Simulation summary

When Pt on a lattice site adjacent to N on a lattice site in Si (charge 0, spin 1/2, about C1 symmetry, nucleus: Si with 4 Si at 2.35 to 2.37 Å, 3.83 Å from the atom with the most spin) is calculated with DD-PBE0 on HSE06 geometries (remark: this charge is never the stable one; the isotropic part lacks core polarization), the ²⁹Si a_iso is -37.1 MHz and the anisotropic HF interaction constant b for ²⁹Si (defined by A∥ = a + 2b) is -4.28 MHz. When an interstitial H atom adjacent to a native C interstitial in 4H-SiC (4H polytype, charge 0, spin 1/2, about Cs symmetry, nucleus: Si with 4 C at 1.81 to 1.89 Å, 2.59 Å from the atom with the most spin, mean of 2 alike) is calculated with PBEsol on HSE06 geometries (remark: the isotropic part lacks core polarization), the ²⁹Si a_iso is -83.9 MHz and the anisotropic HF interaction constant b for ²⁹Si (defined by A∥ = a + 2b) is -7.00 MHz.